Computed values

Formula & Symmetry & System & Theory & Remark & Y 3d XPS binding energy shift from the pristine host (initial-state approximation, one atom 2.8 Å away from the defect center) [eV] & Y 3d XPS binding energy shift from the pristine host (initial-state approximation, one atom 3.2 Å away from the defect center) [eV] & Y 3d XPS binding energy shift from the pristine host (initial-state approximation, one atom 4.7 Å away from the defect center) [eV] & Initial-state Y 3d core-level binding-energy shift relative to the perfect crystal (single atom 4.9 Å from the defect center, lower value of the 2 inequivalent sites at that distance) [eV] & Initial-state Y 3d core-level binding energy shift relative to the pristine crystal for an atom 4.9 Å from the defect center (higher value of 2 inequivalent site types at that distance) [eV] & Y 3d XPS binding energy shift from the pristine host (initial-state approximation, one atom 5.4 Å away from the defect center) [eV] \\
\hline
cubic Y2O3 & Ia-3 & Al on Y's site next to Ge on Y's site, charge -1, on the Y site with 6 O at 2.25 to 2.33 Å and the Y site with 6 O at 2.28 Å & r²SCAN & such values missed their lab check, which had only other elements & -0.15 & -0.46 & -0.22 & -0.60 & -0.35 & -0.18 \\